Formula  Space group  Theory  Remark  Highest Γ-point phonon frequency [1/cm]
monoclinic Al1 In1 P1 Sb1  P21/m  PET-OMAD-S (machine-learned potential)  without LO-TO splitting  365